DFT results

We ran DFT-r2SCAN on Ca2Ir2ZnSn3 (Cm) and found that its mean Bader basin volume (Ca) is 13.9 Å³, its mean Bader basin volume (Ir) is 26.6 Å³, its mean Bader basin volume (Zn) is 17.7 Å³ and its mean Bader basin volume (Sn) is 24.5 Å³.
We ran r2SCAN+rVV10 on Cs₈Sb₂Po (Immm, No. 71) and found that its mean Bader basin volume (Cs) is 42.1 Å³, its mean Bader basin volume (Sb) is 68.5 Å³ and its mean Bader basin volume (Po) is 69.4 Å³.
When Ca₃PbS₄ (Pmmm, No. 47) is calculated with DFT-r2SCAN, the mean Bader basin volume (Ca) is 13.6 Å³, the mean Bader basin volume (Pb) is 23.5 Å³ and the mean Bader basin volume (S) is 32.2 Å³.
We ran r2SCAN+rVV10 on SrYBi2 (R-3m) and found that its mean Bader basin volume (Sr) is 21.3 Å³, its mean Bader basin volume (Y) is 17.9 Å³ and its mean Bader basin volume (Bi) is 50.0 Å³.
When CaMnP₂ (Pnma, No. 62) is calculated with DFT-r2SCAN, the mean Bader basin volume (Ca) is 13.6 Å³, the mean Bader basin volume (Mn) is 12.2 Å³ and the mean Bader basin volume (P) is 25.3 Å³.
When Ag₄Sn₂Te₅ (R3̄m, No. 166) is calculated with r2SCAN+rVV10, the mean Bader basin volume (Ag) is 23.4 Å³, the mean Bader basin volume (Sn) is 24.6 Å³ and the mean Bader basin volume (Te) is 35.5 Å³.
When Hf₂VFe₃ (R3̄m, No. 166) is calculated with DFT-r2SCAN, the mean Bader basin volume (Hf) is 14.8 Å³, the mean Bader basin volume (V) is 12.7 Å³ and the mean Bader basin volume (Fe) is 15.7 Å³.
We ran r2SCAN+rVV10 on Pu(HF₂)F₃ (C2/c, No. 15) and found that its mean Bader basin volume (Pu) is 16.6 Å³, its mean Bader basin volume (H) is 0.8 Å³ and its mean Bader basin volume (F) is 15.8 Å³.
When TiNbVSn (F4̄3m, No. 216) is calculated with DFT-r2SCAN, the mean Bader basin volume (Ti) is 11.8 Å³, the mean Bader basin volume (Nb) is 20.0 Å³, the mean Bader basin volume (V) is 13.6 Å³ and the mean Bader basin volume (Sn) is 23.8 Å³.
When Rb₂Pd₃US₆ (Fmmm, No. 69) is calculated with DFT-r2SCAN, the mean Bader basin volume (Rb) is 28.4 Å³, the mean Bader basin volume (Pd) is 19.7 Å³, the mean Bader basin volume (U) is 19.1 Å³ and the mean Bader basin volume (S) is 28.2 Å³.
We ran DFT-r2SCAN on Ba₃Rh₄Zn₄ (I4̄3m, No. 217) and found that its mean Bader basin volume (Ba) is 26.5 Å³, its mean Bader basin volume (Rh) is 22.2 Å³ and its mean Bader basin volume (Zn) is 19.1 Å³.
We ran r2SCAN+rVV10 on Cs₃Y₃PuS₈ (R3̄m, No. 166) and found that its mean Bader basin volume (Cs) is 36.4 Å³, its mean Bader basin volume (Y) is 14.6 Å³, its mean Bader basin volume (Pu) is 18.8 Å³ and its mean Bader basin volume (S) is 33.2 Å³.
When CrPd₉Sb₂ (P4/mmm, No. 123) is calculated with DFT-r2SCAN, the mean Bader basin volume (Cr) is 11.2 Å³, the mean Bader basin volume (Pd) is 16.0 Å³ and the mean Bader basin volume (Sb) is 16.9 Å³.
When Rb₂LiYCl₆ (P2₁/c, No. 14) is calculated with r2SCAN+rVV10, the mean Bader basin volume (Rb) is 28.1 Å³, the mean Bader basin volume (Li) is 3.6 Å³, the mean Bader basin volume (Y) is 13.6 Å³ and the mean Bader basin volume (Cl) is 32.5 Å³.
When Sc₄Pt₂CuZn (R3̄m, No. 166) is calculated with DFT-r2SCAN, the mean Bader basin volume (Sc) is 10.8 Å³, the mean Bader basin volume (Pt) is 29.4 Å³, the mean Bader basin volume (Cu) is 19.4 Å³ and the mean Bader basin volume (Zn) is 19.5 Å³.
We ran DFT-r2SCAN on YZrAu2 (Amm2) and found that its mean Bader basin volume (Y) is 14.9 Å³, its mean Bader basin volume (Zr) is 15.8 Å³ and its mean Bader basin volume (Au) is 28.6 Å³.
We ran DFT-r2SCAN on Zr₄N₃ (C2/m, No. 12) and found that its mean Bader basin volume (Zr) is 15.1 Å³ and its mean Bader basin volume (N) is 12.2 Å³.
When YScW₂N₆ (C2/c, No. 15) is calculated with DFT-r2SCAN, the mean Bader basin volume (Y) is 13.1 Å³, the mean Bader basin volume (Sc) is 9.6 Å³, the mean Bader basin volume (W) is 12.6 Å³ and the mean Bader basin volume (N) is 17.0 Å³.
When NaSrBO3 (P21/c) is calculated with DFT-r2SCAN, the mean Bader basin volume (Na) is 7.5 Å³, the mean Bader basin volume (Sr) is 16.6 Å³, the mean Bader basin volume (B) is 1.7 Å³ and the mean Bader basin volume (O) is 15.7 Å³.
We ran DFT-r2SCAN on Y₂ScAl₂ (Immm, No. 71) and found that its mean Bader basin volume (Y) is 19.3 Å³, its mean Bader basin volume (Sc) is 17.1 Å³ and its mean Bader basin volume (Al) is 35.5 Å³.
When Co₅SbO₈ (C2/c, No. 15) is calculated with r2SCAN+U, the mean Bader basin volume (Co) is 9.7 Å³, the mean Bader basin volume (Sb) is 8.8 Å³ and the mean Bader basin volume (O) is 12.3 Å³.
We ran r2SCAN+U on Cs₂BaV₃F₁₂ (C2/m, No. 12) and found that its mean Bader basin volume (Cs) is 36.0 Å³, its mean Bader basin volume (Ba) is 23.7 Å³, its mean Bader basin volume (V) is 8.5 Å³ and its mean Bader basin volume (F) is 15.1 Å³.
When Sr₃V₂H₂O₅ (Immm, No. 71) is calculated with DFT-r2SCAN, the mean Bader basin volume (Sr) is 16.0 Å³, the mean Bader basin volume (V) is 8.4 Å³, the mean Bader basin volume (O) is 13.6 Å³ and the mean Bader basin volume (H) is 7.2 Å³.
We ran DFT-r2SCAN on Ba₂AuIn₄Ga₃ (P4̄m2, No. 115) and found that its mean Bader basin volume (Ba) is 28.1 Å³, its mean Bader basin volume (Au) is 28.7 Å³, its mean Bader basin volume (In) is 26.2 Å³ and its mean Bader basin volume (Ga) is 24.4 Å³.
We ran DFT-r2SCAN on Y₄As₃Se (I4/mmm, No. 139) and found that its mean Bader basin volume (Y) is 15.7 Å³, its mean Bader basin volume (As) is 33.8 Å³ and its mean Bader basin volume (Se) is 31.7 Å³.
We ran r2SCAN+rVV10 on ZnC₆H₂O₄N₂·2H₂O (P1̄, No. 2) and found that its mean Bader basin volume (Zn) is 9.1 Å³, its mean Bader basin volume (C) is 7.3 Å³, its mean Bader basin volume (O) is 16.1 Å³, its mean Bader basin volume (N) is 12.7 Å³ and its mean Bader basin volume (H) is 2.7 Å³.
When Li₃Hg₂SbO₆ (C2/m, No. 12) is calculated with DFT-r2SCAN, the mean Bader basin volume (Li) is 3.4 Å³, the mean Bader basin volume (Hg) is 18.0 Å³, the mean Bader basin volume (Sb) is 8.9 Å³ and the mean Bader basin volume (O) is 14.3 Å³.
When Cs₃As₂F₉ (P3̄m1, No. 164) is calculated with DFT-r2SCAN, the mean Bader basin volume (Cs) is 36.8 Å³, the mean Bader basin volume (As) is 11.3 Å³ and the mean Bader basin volume (F) is 16.5 Å³.
When Fe₄RuRh₁₅ (P4/mmm, No. 123) is calculated with DFT-r2SCAN, the mean Bader basin volume (Fe) is 9.9 Å³, the mean Bader basin volume (Ru) is 13.3 Å³ and the mean Bader basin volume (Rh) is 14.5 Å³.
When Y₃Sn₂ (P4/mbm, No. 127) is calculated with DFT-r2SCAN, the mean Bader basin volume (Y) is 21.1 Å³ and the mean Bader basin volume (Sn) is 39.7 Å³.
We ran DFT-r2SCAN on ThRuHg (Cmcm, No. 63) and found that its mean Bader basin volume (Th) is 22.1 Å³, its mean Bader basin volume (Ru) is 20.3 Å³ and its mean Bader basin volume (Hg) is 25.3 Å³.
We ran DFT-r2SCAN on Ti₅NbC₃ (C2/m, No. 12) and found that its mean Bader basin volume (Ti) is 11.5 Å³, its mean Bader basin volume (Nb) is 19.0 Å³ and its mean Bader basin volume (C) is 14.5 Å³.